Relaxed structures from a DFT study of Be on Al's site at the Al core of the 30° Shockley partial in AlSb (F-43m)

They can include metastable forms and reference structures, such as a clean host or a free molecule. Learned potentials proposed many of the starting structures, and made any amorphous part.

The defect in the perfect supercell (Al287BeSb288), relaxed in r2SCAN:
576
Lattice="22.7057 -21.4071 0 22.7057 21.4071 0 0 0 17.4789" pbc="T T T"
Sb 22.705 -18.732 -0.001
Al 25.227 -17.839 -0.001
Sb 17.661 -15.167 0
Sb 25.23 -15.163 -0.001
Al 20.183 -14.273 0
Al 27.753 -14.269 -0.001
Sb 12.615 -11.598 0
Sb 20.184 -11.596 0
Sb 27.756 -11.594 -0.001
Al 15.137 -10.706 0
Al 22.708 -10.704 0
Sb 15.138 -8.028 0
Sb 22.71 -8.027 0
Al 10.089 -7.137 0
Al 17.661 -7.136 0
Al 25.235 -7.137 0
Sb 10.09 -4.459 -0.001
Sb 17.661 -4.458 0
Sb 25.233 -4.46 0
Al 5.042 -3.568 -0.001
Al 12.613 -3.567 0
Al 20.184 -3.566 0
Sb 5.044 -0.891 -0.001
Sb 12.614 -0.889 -0.001
Sb 20.183 -0.889 -0.001
Sb 27.755 -0.895 -0.001
Sb 42.886 -0.896 -0.001
Al 7.566 0.002 -0.001
Al 15.136 0.004 0
Al 22.707 0.002 0
Al 30.281 -0.007 -0.001
Sb 7.568 2.678 -0.001
Sb 15.136 2.681 -0.001
Sb 22.705 2.678 -0.001
Sb 30.277 2.671 0
Sb 37.844 2.667 -0.001
Al 10.09 3.575 -0.001
Al 17.658 3.577 -0.001
Al 25.229 3.568 -0.001
Al 32.801 3.559 0
Al 40.365 3.562 -0.001
Sb 25.227 6.245 -0.001
Sb 32.798 6.238 0
Sb 10.093 6.251 -0.001
Al 20.179 7.144 -0.001
Al 27.75 7.135 0
Al 35.321 7.131 0
Sb 27.749 9.811 -0.001
Al 22.698 10.706 -0.001
Al 30.272 10.701 0
Sb 30.272 13.379 -0.001
Al 25.22 14.271 0
Sb 25.225 16.948 -0.001
Al 22.7 21.405 -0.001
Al 36.605 -7.156 2.126
Al 21.444 -17.841 2.184
Sb 21.446 -15.164 2.184
Sb 29.014 -15.162 2.184
Al 16.399 -14.275 2.185
Al 23.969 -14.271 2.184
Sb 16.4 -11.597 2.185
Sb 23.97 -11.594 2.184
Sb 31.54 -11.591 2.182
Al 11.352 -10.706 2.185
Al 18.923 -10.704 2.185
Al 26.495 -10.703 2.184
Sb 11.352 -8.028 2.185
Sb 18.924 -8.027 2.185
Sb 26.502 -8.026 2.182
Sb 34.067 -8.02 2.174
Al 13.875 -7.136 2.185
Al 21.448 -7.135 2.185
Al 29.031 -7.14 2.175
Sb 6.305 -4.46 2.184
Sb 13.876 -4.459 2.184
Sb 21.447 -4.458 2.185
Sb 29.022 -4.463 2.183
Sb 36.58 -4.471 2.174
Al 8.827 -3.567 2.184
Al 16.399 -3.566 2.185
Al 23.971 -3.568 2.185
Al 31.549 -3.58 2.176
Al 39.099 -3.58 2.176
Sb 1.259 -0.893 2.183
Sb 8.829 -0.89 2.183
Sb 16.398 -0.889 2.184
Sb 23.969 -0.891 2.184
Sb 31.542 -0.9 2.183
Sb 39.104 -0.899 2.183
Al 3.781 0 2.184
Al 11.351 0.003 2.184
Al 18.921 0.004 2.185
Al 26.494 -0.002 2.184
Al 34.069 -0.021 2.175
Al 41.624 -0.005 2.184
Sb 3.783 2.676 2.184
Sb 11.352 2.68 2.184
Sb 18.92 2.682 2.183
Sb 26.491 2.675 2.184
Sb 34.063 2.662 2.182
Sb 41.628 2.673 2.185
Al 6.306 3.57 2.184
Al 13.874 3.576 2.184
Al 21.444 3.572 2.184
Al 29.015 3.564 2.184
Al 36.583 3.56 2.184
Sb 21.442 6.248 2.183
Sb 29.013 6.242 2.184
Sb 36.583 6.239 2.185
Sb 13.874 6.252 2.182
Al 8.83 7.141 2.183
Al 23.965 7.138 2.184
Al 31.536 7.131 2.185
Al 16.392 7.157 2.178
Sb 16.386 9.834 2.167
Sb 23.963 9.814 2.183
Sb 31.535 9.809 2.184
Al 11.358 10.712 2.176
Al 18.911 10.712 2.182
Al 26.486 10.704 2.185
Sb 18.899 13.386 2.167
Sb 26.485 13.38 2.184
Al 21.424 14.271 2.178
Al 29.008 14.27 2.184
Sb 21.439 16.947 2.182
Al 23.96 17.837 2.184
Sb 22.706 -18.732 4.369
Al 25.228 -17.839 4.369
Sb 17.662 -15.165 4.37
Sb 25.229 -15.163 4.369
Al 20.184 -14.272 4.37
Al 27.752 -14.27 4.369
Sb 12.615 -11.597 4.369
Sb 20.185 -11.595 4.37
Sb 27.754 -11.594 4.369
Al 15.138 -10.705 4.37
Al 22.709 -10.703 4.37
Al 30.279 -10.703 4.367
Sb 15.138 -8.027 4.369
Sb 22.712 -8.026 4.369
Sb 30.282 -8.027 4.368
Al 10.088 -7.136 4.37
Al 17.662 -7.135 4.37
Al 25.237 -7.137 4.367
Al 32.809 -7.142 4.361
Sb 10.09 -4.459 4.369
Sb 17.661 -4.458 4.37
Sb 25.234 -4.46 4.369
Sb 32.803 -4.463 4.368
Sb 40.362 -4.462 4.367
Al 5.041 -3.568 4.369
Al 12.613 -3.566 4.369
Al 20.185 -3.565 4.37
Al 27.759 -3.572 4.367
Al 35.33 -3.581 4.361
Sb 5.044 -0.892 4.369
Sb 12.613 -0.889 4.369
Sb 20.183 -0.888 4.37
Sb 27.756 -0.895 4.368
Sb 35.324 -0.9 4.369
Sb 42.888 -0.894 4.369
Al -0.003 -0.002 4.369
Al 7.566 0.001 4.369
Al 15.136 0.004 4.369
Al 22.708 0.002 4.37
Al 30.281 -0.007 4.367
Al 37.846 -0.008 4.368
Sb 7.568 2.677 4.368
Sb 15.136 2.682 4.369
Sb 22.706 2.678 4.369
Sb 30.277 2.671 4.369
Sb 37.845 2.672 4.37
Al 10.09 3.572 4.369
Al 17.657 3.578 4.367
Al 25.23 3.568 4.369
Al 32.802 3.558 4.367
Al 40.367 3.564 4.37
Sb 10.091 6.248 4.369
Sb 25.227 6.244 4.369
Sb 32.799 6.237 4.369
Sb 17.654 6.255 4.364
Al 12.614 7.143 4.368
Al 20.179 7.142 4.368
Al 27.751 7.135 4.37
Al 35.321 7.131 4.37
Sb 12.614 9.818 4.366
Sb 20.177 9.817 4.366
Sb 27.749 9.811 4.369
Al 15.138 10.712 4.365
Al 22.7 10.707 4.368
Al 30.272 10.701 4.37
Sb 15.13 13.386 4.353
Sb 22.695 13.382 4.364
Sb 30.271 13.378 4.369
Al 17.653 14.267 4.365
Al 25.218 14.271 4.368
Sb 25.225 16.948 4.369
Al 20.177 17.836 4.369
Al 21.444 -17.84 6.554
Sb 21.446 -15.163 6.554
Sb 29.014 -15.162 6.554
Al 16.4 -14.274 6.555
Al 23.968 -14.271 6.555
Sb 16.4 -11.596 6.554
Sb 23.97 -11.595 6.555
Sb 31.538 -11.593 6.555
Al 11.352 -10.706 6.554
Al 18.923 -10.704 6.555
Al 26.494 -10.703 6.555
Sb 11.352 -8.028 6.554
Sb 18.925 -8.026 6.554
Sb 26.495 -8.027 6.555
Sb 34.061 -8.025 6.555
Al 13.875 -7.136 6.554
Al 21.45 -7.135 6.555
Al 29.021 -7.139 6.555
Al 36.587 -7.141 6.555
Sb 6.304 -4.46 6.554
Sb 13.876 -4.458 6.554
Sb 21.447 -4.458 6.554
Sb 29.018 -4.462 6.554
Sb 36.582 -4.463 6.555
Al 8.827 -3.568 6.554
Al 16.399 -3.565 6.554
Al 23.972 -3.569 6.555
Al 31.544 -3.575 6.555
Al 39.105 -3.575 6.555
Sb 1.26 -0.892 6.554
Sb 8.829 -0.891 6.553
Sb 16.398 -0.888 6.554
Sb 23.97 -0.892 6.554
Sb 31.54 -0.896 6.554
Sb 39.105 -0.896 6.555
Al 3.782 0 6.554
Al 11.351 0.003 6.554
Al 18.921 0.007 6.554
Al 26.495 -0.003 6.554
Al 34.065 -0.009 6.555
Al 41.626 -0.004 6.555
Sb 3.784 2.676 6.554
Sb 11.352 2.679 6.554
Sb 18.919 2.684 6.554
Sb 26.492 2.674 6.553
Sb 34.062 2.67 6.555
Sb 41.628 2.674 6.555
Al 6.306 3.569 6.554
Al 13.874 3.574 6.554
Al 21.443 3.572 6.554
Al 29.016 3.564 6.554
Al 36.584 3.563 6.555
Sb 13.874 6.25 6.554
Sb 21.441 6.248 6.553
Sb 29.014 6.241 6.554
Sb 36.583 6.241 6.555
Al 8.831 7.139 6.554
Al 16.396 7.144 6.554
Al 23.964 7.138 6.554
Al 31.538 7.13 6.555
Sb 16.394 9.819 6.554
Sb 23.963 9.815 6.554
Sb 31.536 9.808 6.554
Al 11.357 10.706 6.555
Al 18.917 10.707 6.554
Al 26.485 10.704 6.554
Sb 18.915 13.382 6.554
Sb 26.482 13.38 6.554
Al 21.436 14.271 6.555
Al 29.006 14.27 6.554
Sb 21.441 16.948 6.555
Al 23.962 17.838 6.555
Sb 22.706 -18.732 8.739
Al 25.228 -17.839 8.739
Sb 17.662 -15.165 8.74
Sb 25.23 -15.163 8.739
Al 20.184 -14.272 8.74
Al 27.753 -14.27 8.74
Sb 12.615 -11.597 8.739
Sb 20.185 -11.595 8.74
Sb 27.755 -11.594 8.74
Al 15.138 -10.705 8.74
Al 22.709 -10.703 8.74
Al 30.279 -10.703 8.742
Sb 15.138 -8.027 8.739
Sb 22.711 -8.026 8.741
Sb 30.281 -8.027 8.742
Al 10.089 -7.136 8.739
Al 17.662 -7.135 8.739
Al 25.237 -7.137 8.743
Al 32.809 -7.141 8.749
Sb 10.09 -4.459 8.738
Sb 17.661 -4.458 8.739
Sb 25.233 -4.46 8.74
Sb 32.802 -4.462 8.742
Sb 40.362 -4.461 8.743
Al 5.041 -3.568 8.739
Al 12.613 -3.566 8.739
Al 20.185 -3.566 8.739
Al 27.759 -3.572 8.742
Al 35.329 -3.58 8.749
Sb 5.044 -0.892 8.739
Sb 12.613 -0.889 8.739
Sb 20.184 -0.888 8.738
Sb 27.756 -0.895 8.739
Sb 35.323 -0.9 8.742
Sb 42.887 -0.893 8.741
Al -0.003 -0.001 8.739
Al 7.566 0.001 8.739
Al 15.136 0.005 8.74
Al 22.708 0.001 8.739
Al 30.281 -0.006 8.742
Al 37.845 -0.008 8.742
Sb 7.568 2.677 8.739
Sb 15.136 2.682 8.74
Sb 22.706 2.678 8.738
Sb 30.277 2.672 8.74
Sb 37.845 2.672 8.74
Al 10.09 3.572 8.74
Al 17.657 3.578 8.741
Al 25.23 3.568 8.739
Al 32.802 3.558 8.743
Al 40.366 3.564 8.74
Sb 10.091 6.248 8.74
Sb 25.228 6.244 8.738
Sb 32.799 6.238 8.741
Sb 17.654 6.256 8.743
Al 12.614 7.143 8.741
Al 20.179 7.142 8.74
Al 27.751 7.135 8.739
Al 35.321 7.132 8.74
Sb 12.614 9.818 8.743
Sb 20.177 9.817 8.741
Sb 27.75 9.811 8.738
Al 15.138 10.712 8.743
Al 22.699 10.707 8.74
Al 30.273 10.701 8.739
Sb 22.694 13.382 8.744
Sb 30.272 13.379 8.738
Al 17.653 14.267 8.744
Al 25.218 14.271 8.741
Sb 25.225 16.948 8.74
Al 20.177 17.836 8.741
Sb 15.129 13.386 8.756
Al 21.444 -17.841 10.924
Sb 21.446 -15.164 10.924
Sb 29.014 -15.162 10.924
Al 16.399 -14.275 10.925
Al 23.969 -14.271 10.925
Sb 16.399 -11.597 10.924
Sb 23.97 -11.594 10.925
Sb 31.54 -11.591 10.927
Al 11.352 -10.706 10.924
Al 18.922 -10.704 10.925
Al 26.494 -10.703 10.926
Sb 11.352 -8.028 10.924
Sb 18.923 -8.027 10.924
Sb 26.502 -8.027 10.928
Sb 34.067 -8.02 10.935
Al 13.875 -7.136 10.924
Al 21.447 -7.135 10.925
Al 29.031 -7.14 10.936
Sb 6.305 -4.46 10.923
Sb 13.876 -4.458 10.923
Sb 21.446 -4.458 10.924
Sb 29.021 -4.463 10.926
Sb 36.578 -4.471 10.935
Al 8.828 -3.567 10.924
Al 16.399 -3.566 10.924
Al 23.971 -3.569 10.925
Al 31.548 -3.579 10.936
Al 39.099 -3.58 10.935
Sb 1.259 -0.893 10.925
Sb 8.829 -0.89 10.923
Sb 16.398 -0.889 10.924
Sb 23.97 -0.892 10.924
Sb 31.541 -0.899 10.927
Sb 39.103 -0.899 10.927
Al 3.78 0 10.924
Al 11.351 0.004 10.924
Al 18.922 0.004 10.924
Al 26.494 -0.003 10.924
Al 34.069 -0.02 10.936
Al 41.623 -0.005 10.927
Sb 3.783 2.676 10.924
Sb 11.352 2.681 10.925
Sb 18.92 2.681 10.924
Sb 26.491 2.675 10.923
Sb 34.063 2.662 10.928
Sb 41.628 2.673 10.925
Al 6.306 3.57 10.924
Al 13.874 3.576 10.925
Al 21.444 3.572 10.924
Al 29.015 3.564 10.925
Al 36.583 3.56 10.927
Sb 21.442 6.248 10.924
Sb 29.013 6.242 10.924
Sb 36.583 6.239 10.925
Sb 13.873 6.253 10.927
Al 8.83 7.141 10.926
Al 23.965 7.138 10.923
Al 31.536 7.132 10.925
Al 16.392 7.157 10.93
Sb 16.386 9.835 10.941
Sb 23.964 9.814 10.924
Sb 31.535 9.809 10.924
Al 11.359 10.712 10.934
Al 18.911 10.712 10.926
Al 26.486 10.704 10.924
Sb 18.898 13.386 10.941
Sb 26.486 13.38 10.924
Al 21.423 14.271 10.931
Al 29.009 14.27 10.924
Sb 21.438 16.947 10.928
Al 23.96 17.837 10.925
Al 36.605 -7.155 10.984
Sb 22.705 -18.733 13.109
Al 25.227 -17.839 13.109
Sb 17.661 -15.167 13.109
Sb 25.23 -15.163 13.109
Al 20.183 -14.274 13.109
Al 27.753 -14.269 13.11
Sb 12.615 -11.598 13.109
Sb 20.184 -11.596 13.109
Sb 27.756 -11.593 13.11
Al 15.137 -10.706 13.109
Al 22.708 -10.704 13.11
Al 30.28 -10.699 13.115
Sb 15.138 -8.028 13.109
Sb 22.709 -8.027 13.109
Sb 30.302 -8.024 13.118
Al 10.089 -7.137 13.109
Al 17.661 -7.136 13.109
Al 25.235 -7.137 13.11
Sb 10.09 -4.459 13.108
Sb 17.661 -4.458 13.109
Sb 25.233 -4.461 13.109
Sb 32.812 -4.472 13.112
Sb 40.356 -4.469 13.12
Al 5.042 -3.568 13.108
Al 12.613 -3.567 13.109
Al 20.184 -3.566 13.109
Al 27.759 -3.573 13.111
Sb 5.044 -0.891 13.108
Sb 12.613 -0.889 13.108
Sb 20.183 -0.889 13.109
Sb 27.756 -0.895 13.109
Sb 35.328 -0.924 13.118
Sb 42.885 -0.896 13.111
Al 7.566 0.002 13.108
Al 15.136 0.004 13.109
Al 22.708 0.001 13.109
Al 30.281 -0.007 13.112
Al 37.841 -0.014 13.115
Sb 7.568 2.679 13.108
Sb 15.136 2.681 13.109
Sb 22.706 2.678 13.108
Sb 30.277 2.672 13.109
Sb 37.844 2.667 13.11
Al 10.09 3.575 13.11
Al 17.658 3.577 13.109
Al 25.23 3.568 13.108
Al 32.801 3.559 13.111
Al 40.365 3.562 13.111
Sb 25.227 6.244 13.108
Sb 32.798 6.239 13.109
Sb 10.093 6.251 13.11
Sb 17.656 6.253 13.11
Al 20.178 7.144 13.108
Al 27.75 7.135 13.109
Al 35.321 7.131 13.11
Al 12.613 7.154 13.112
Sb 12.619 9.827 13.119
Sb 20.176 9.818 13.11
Sb 27.749 9.811 13.109
Al 22.698 10.707 13.108
Al 30.272 10.701 13.109
Al 15.127 10.775 13.121
Sb 22.698 13.382 13.11
Sb 30.272 13.379 13.108
Al 17.588 14.255 13.122
Al 25.22 14.271 13.109
Sb 25.225 16.948 13.109
Al 20.166 17.832 13.112
Al 22.7 21.405 13.11
Al 32.845 -7.156 13.162
Al 35.353 -3.615 13.162
Sb 15.05 13.443 13.252
Al 21.44 -17.845 15.294
Sb 21.444 -15.167 15.294
Sb 29.019 -15.156 15.293
Al 16.399 -14.275 15.294
Al 23.966 -14.273 15.294
Sb 16.399 -11.597 15.294
Sb 23.968 -11.596 15.294
Sb 31.556 -11.577 15.294
Al 11.352 -10.706 15.294
Al 18.923 -10.705 15.294
Al 26.493 -10.704 15.294
Al 34.071 -10.634 15.295
Sb 11.352 -8.028 15.293
Sb 18.923 -8.027 15.294
Sb 26.497 -8.028 15.294
Sb 34.227 -7.968 15.295
Al 13.875 -7.136 15.294
Al 21.448 -7.135 15.294
Al 29.025 -7.142 15.295
Be 36.579 -7.145 15.295
Sb 36.583 -4.643 15.296
Sb 6.305 -4.46 15.293
Sb 13.876 -4.459 15.293
Sb 21.446 -4.458 15.294
Sb 29.021 -4.464 15.294
Al 8.827 -3.568 15.293
Al 16.399 -3.566 15.294
Al 23.971 -3.569 15.294
Al 31.551 -3.582 15.294
Al 39.042 -3.61 15.295
Sb 1.26 -0.892 15.293
Sb 8.829 -0.89 15.293
Sb 16.398 -0.889 15.293
Sb 23.969 -0.892 15.293
Sb 31.542 -0.901 15.294
Sb 39.095 -0.921 15.295
Al 3.782 0.002 15.293
Al 11.351 0.003 15.294
Al 18.921 0.004 15.294
Al 26.494 -0.003 15.294
Al 34.068 -0.015 15.295
Al 41.613 -0.016 15.295
Sb 3.785 2.679 15.293
Sb 11.352 2.68 15.294
Sb 18.92 2.681 15.293
Sb 26.491 2.675 15.293
Sb 34.062 2.666 15.294
Sb 41.624 2.665 15.294
Al 6.308 3.574 15.293
Al 13.874 3.576 15.294
Al 21.443 3.572 15.293
Al 29.015 3.564 15.294
Al 36.583 3.56 15.295
Sb 21.441 6.248 15.293
Sb 29.013 6.242 15.294
Sb 36.583 6.239 15.294
Sb 13.874 6.252 15.294
Al 23.964 7.138 15.293
Al 31.536 7.131 15.294
Al 8.836 7.154 15.294
Al 16.393 7.156 15.293
Sb 16.385 9.829 15.294
Sb 23.963 9.814 15.293
Sb 31.535 9.809 15.294
Al 18.906 10.716 15.293
Al 26.486 10.704 15.294
Sb 18.904 13.39 15.294
Sb 26.485 13.38 15.293
Al 21.425 14.27 15.293
Al 29.009 14.27 15.293
Sb 21.439 16.947 15.294
Al 23.96 17.838 15.294
Sb 15.052 13.442 17.336
Al 32.844 -7.156 17.428
Al 35.353 -3.614 17.428
Al 30.28 -10.698 17.474
Sb 30.303 -8.024 17.471
Sb 32.813 -4.472 17.476
Sb 40.357 -4.469 17.469
Al 27.759 -3.573 17.477
Sb 35.328 -0.924 17.471
Al 37.841 -0.013 17.475
Sb 17.656 6.253 17.476
Al 12.613 7.154 17.477
Sb 12.619 9.826 17.469
Sb 20.176 9.818 17.476
Al 15.127 10.775 17.467
Sb 22.698 13.382 17.476
Al 17.59 14.255 17.467
Al 20.166 17.832 17.477
